TaNbV2C3 (No. 160) was studied in GGA-PBEsol, where its bulk elastic modulus equals 264 GPa.